Calculated properties

At the PET-OMat-S (machine-learned potential) level, monoclinic ordered Hg0.4Zn0.6Te0.2S0.4Se0.4 (space group Pm, No. 6) shows a cell volume per atom of 26.0 Å³ per atom.
According to r²SCAN, tetragonal yttrium scandium indium nitride (YSc3InN5) (space group I4mm, No. 107) has an electron band mass of 0.28 m₀.
At the PBEsol level, NbW2Mo (space group Cmm2) shows a lattice parameter along the a axis of 3.171 Å, a b lattice parameter of 4.494 Å, a lattice constant c of 8.980 Å, a density of 14.45 g cm⁻³, a ⟨dNN⟩ of 2.717 Å and a minimum nearest-neighbour distance of 2.702 Å.
According to r²SCAN, substitutional Cd on the Cu site in rhombohedral CuInSTe (space group R3m, No. 160) (1 out of 7) has an electronic density of states near the Fermi level (within about 0.4 eV) of 0.256 states/eV per atom.
According to PBE, tetragonal barium tin oxide (BaSnO3) (space group I4/mcm, No. 140) has a lattice parameter along the a axis of 5.905 Å, a lattice constant c of 8.351 Å, a density of 6.934 g cm⁻³, a ⟨dNN⟩ of 2.260 Å and an average bond length from Ba to its 8 closest atoms of 2.951 Å. Experimentally, BaSnO3 (cubic, Pm-3m) has a density of 7.24 g/cm³ (298 K).
At the r²SCAN level, Ni2RuAl3 (space group P-3m1) (remark: doubtful: it includes the strain energy of another functional's geometry) shows an E_form of -0.68 eV/atom.
At the optB86b-vdW level, a neutral Nb vacancy in hexagonal niobium sulfide (NbS2) (space group P63/mmc, No. 194) (in the sulfur-rich limit, using a cell of 24 atoms) (remark: doubtful: it includes the strain energy of another functional's geometry) shows a formation energy of 1.98 eV.
According to PBE, substitutional S on the O site in tetragonal yttrium bismuth oxide (Y2BiO2) (space group I4/mmm, No. 139) (10% S doping) has an electronic density of states near the Fermi level (within about 0.4 eV) of 0.139 states/eV per atom.
According to r²SCAN, a neutral Ge antisite on the Si site (site 12 of 13) in monoclinic ordered Ge0.1875Si0.8125 (space group Pm, No. 6) (in the silicon-rich limit, using a cell of 32 atoms) (remark: doubtful: it includes the strain energy of another functional's geometry) has a formation energy of -0.08 eV.
At the GFN1-xTB (tight binding) level, 1T-TiS2 (space group P-3m1, No. 164) (remark: doubtful: it relaxed to a cell whose proportions differ from the given one's by over 8%) shows an electronic density of states near the Fermi level (within about 0.4 eV) of 0.576 states/eV per atom.
According to MACE-MPA-0 (machine-learned potential), a neutral S vacancy (next to 4 Zn) in HgZnS2 (space group R3m) (32-atom cell, from the pure elements) has a formation energy of 3.45 eV.
According to PBEsol, a neutral Si vacancy (site 2 of 2) in alpha-Si3N4 (supercell of 28 atoms) has a net spin magnetisation per cell of 3.999 μ_B.
According to PBE, a (100)-oriented slab of vanadium oxide (VO2) (roughly 9 Å in thickness, outermost O sites occupied by Se) has a net magnetization of 0.36 μ_B/atom.
At the PBEsol level, TaGaAs (space group C2) shows a lattice parameter along the a axis of 4.940 Å, a b lattice parameter of 8.607 Å, a lattice constant c of 6.757 Å, a density of 11.30 g cm⁻³, a ⟨dNN⟩ of 2.615 Å and an angle β between the conventional lattice vectors a and c of 91.53 degrees.
At the PBE level, a neutral Ni vacancy in CoNi2Al3 (space group Cmmm) (24-atom cell) (remark: doubtful) shows a net spin magnetisation per cell of 0.823 μ_B.
According to PBE, the (11-20) surface of AgCuAl (space group R3m) (7.2 Å film) has a work function Φ of 4.39 eV.
At the HSE06 level, tetragonal ordered Hf0.5Zr0.5O2 (space group I-4m2, No. 119) shows a theoretical width of the largest electronic gap close to EF of 5.752 eV and a theoretical energy separation between the highest filled and lowest empty states of 5.752 eV.
According to r²SCAN, rhombohedral PbCdSeTe (space group R3m, No. 160) has a theoretical width of the largest electronic gap close to EF of 0.362 eV and a theoretical energy separation between the highest filled and lowest empty states of 0.362 eV.
At the HSEsol level, a 2D sheet of trigonal TiAsCl (space group P3m1, No. 156) (1-layer) (remark: doubtful) shows a conduction band minimum below the vacuum level of 4.14 eV.
According to PBEsol, the (10-10) face of trigonal chromium carbide (Cr2C) (space group P-3m1, No. 164) (slab thickness = 4.9 Å) (remark: doubtful) has a work function Φ of 3.78 eV.
According to PBE, Ta2O5 (space group Cmmm) has a theoretical width of the largest electronic gap close to EF of 2.244 eV and a theoretical energy separation between the highest filled and lowest empty states of 2.244 eV. Experimentally, Ta2O5 (phase not stated) has a band gap of 4.0 eV.
According to PBE, a neutral Hg vacancy in CsCl-type LaHg (space group Pm-3m) (32-atom cell) has an avg. 1NN radial relaxation around the defect (+ outward, − inward) of -0.044 Å and a largest displacement of a host atom of 0.044 Å.
At the PBE level, substitutional Ta on the Mo site in hexagonal MoSiC2 (space group P63mc, No. 186) (5.56% Ta doping) (remark: doubtful: the cells may differ in a second way, such as a distortion that only some of them made, so their differences needn't come from the stated change) shows an electronic density of states near the Fermi level (within about 0.4 eV) of 0.442 states/eV per atom.
According to PBE+D3(BJ), a sheet of MoSeTe (space group P3m1) (4 layers) has a ⟨dNN⟩ of 2.594 Å, a height difference Δz between the highest and lowest atoms of 23.15 Å and an average spacing between adjacent layers of 6.524 Å.
At the HSE06 level, a neutral Te antisite on the Se site in rhombohedral TlBiSeTe (space group R3m, No. 160) (supercell of 28 atoms) shows a theoretical width of the largest electronic gap close to EF of 0.580 eV and a theoretical energy separation between the highest filled and lowest empty states of 0.580 eV.
At the PBE level, the (100) face of tetragonal SrTiO3 (slab thickness = 5.6 Å) shows a surface energy per unit area of 0.78 J/m^2.
At the PET-OMat-S (machine-learned potential) level, the (11-20) face of trigonal cerium silver zinc arsenide (CeAgZnAs2) (space group P3m1, No. 156) (slab thickness = 6.5 Å) shows a surface energy per unit area of 0.66 J/m^2.
At the PBE+D3(BJ) level, a 2D sheet of trigonal ordered GaSe0.5S0.5 (space group P-3m1, No. 164) (2-layer) shows a theoretical band gap Eg of 1.76 eV.
At the PBEsol level, the (001) surface of Ag (space group Fm-3m) (4.0 Å film) (remark: doubtful: it includes the strain energy of another functional's geometry) shows a surface energy per unit area of 1.14 J/m^2. In the lab, Ag (Fm-3m) shows a mean surface energy of 1.14 J/m².
At the PBEsol level, K3RbH4 (space group Pm-3m) shows a static εr of 8.5.
According to PBE, the (110) face of L1₀-ordered AuAg (slab thickness = 8.2 Å) has an electronic density of states near the Fermi level (within about 0.2 eV) of 0.336 states/eV per atom.
At the LDA level, a neutral Sn vacancy in rhombohedral ordered CdSn0.5Ge0.5O3 (space group R3, No. 146) (40-site supercell, all Δμ = 0 relative to the elemental phases) (remark: doubtful: it includes the strain energy of another functional's geometry) shows a formation energy of 9.83 eV.